{"compound": "Rb2SrSnTe4", "space_group": "I-42m", "system": "(001) surface, 11.9 Å film", "method": "HSE06", "surface energy [J/m^2]": 0.43}
{"compound": "Ba2SrAl2As4", "space_group": "C2/m", "system": "(010) surface, 8.3 Å film", "method": "r²SCAN", "surface energy [J/m^2]": 0.85}
{"compound": "Y3Cu2", "space_group": "Cmmm", "system": "(100) surface, 4.4 Å film", "method": "r²SCAN", "surface energy [J/m^2]": 1.16}
{"compound": "Rb2MgCdF6", "space_group": "Fm-3m", "system": "(110) surface, 6.0 Å film", "method": "BLYP+D3(BJ)", "remark": "doubtful: it includes the strain energy of another functional's geometry", "surface energy [J/m^2]": 1.16}